We ran PET-OMat-S (machine-learned potential) on TiCu2Pt (P4/mmm) and found that its C44 is 42.99 GPa, its VRH Poisson's ratio is 0.396, its speed of sound (longitudinal, polycrystalline) is 4.228 km s⁻¹, its transverse acoustic velocity vT in polycrystalline form is 1.752 km s⁻¹ and its ΘD (elastic) is 244.9 K. We ran r2SCAN on In3Ga3AsN5 (Pm) and found that its directionally averaged hole effective mass (harmonic mean) is 0.220 m_e. We ran r²SCAN+rVV10 on C6H8B2Te4 (P-1) and found that its directionally averaged hole effective mass (harmonic mean) is 1.517 m_e. When In2B3N4As (Imm2) is calculated with r²SCAN+D3(BJ), the mean atomic volume is 11 Å3/atom. When BaCaMnO4 (I4mm) (uniaxially strained by +1.5% along [001]) is calculated with r²SCANh, the highest spin magnetic moment among all atomic sites is 2.643 μ_B. We ran PET-OMat-S (machine-learned potential) on VFe2Pt2 (C2/m) (under uniaxial strain of +2% in the [010] direction, other dimensions fixed) and found that its E(ε) − E(0) is 3.355 meV/atom and its uniaxial stress (tension positive) is 3.977 GPa. We ran MACE-MPA-0 (machine-learned potential) on Fe6Ga2N (Fm-3m) and found that its mean atomic volume is 11 Å3/atom. We ran TASK on Co3Rh5 (P4/mmm) and found that its magnetic moment is 1.3 μ_B/atom. When Cu2RhBr6 (R-3) is calculated with PBEsol, the calculated E_gap is 0.0 eV. When CdHgZn3Se5 (Imm2) (+2% biaxial strain in the (001) plane) is calculated with PBEsol+D3, the directionally averaged hole effective mass (harmonic mean) is 0.151 m_e. When Sn2Pb3Si3 (Amm2) is calculated with SCAN+rVV10, the mean density of states in a window of roughly ±0.2 eV centred on EF is 0.113 states/eV per atom. When PbCdSe2 (P6_3mc) (uniaxially strained by -4.5% along [11-20]) is calculated with HSE06, the calculated E_gap is 1.4 eV.